Computed values

Task: estimate the HISS result for an O vacancy with extra F near the Si(001)/SiO2 interface, model 3 (a-SiO2 side of interface 1, d = 5.6 Å) (remark: one site in one model; not checked against measurements).
Answer: F binding energy at fixed charge state q = 0 (free-atom reference, positive = bound) 4.74 eV, Eb vs. free F atom (EF at Si midgap, positive if bound) 5.23 eV and F binding energy with respect to the isolated atom, Fermi energy at the conduction-band edge of Si (positive if binding is favourable) 4.74 eV

Task: estimate the DFT-HSE06 result for an O vacancy with added F near the interface of SiO2 on the polar faces of 4H-SiC (a-SiO2, 2.6 Å from interface 1 with the Si-terminated (0001) face of 4H-SiC) (remark: one site in one model; the passivant doesn't stay bonded at the defect; a nearby site is lower; a lower state of another sort isn't counted; not checked against measurements).
Answer: F binding energy at fixed charge state q = 0 (free-atom reference, positive = bound) 4.77 eV